Computed values

sX-LDA predicts that AsBa3BiS8 [P3m1] (remark: doubtful: it includes the strain energy of another functional's geometry) has an energy of mixing from Ba3As2S8 and Ba3Bi2S8 in the P-3m1 structure of 12.91 meV/atom.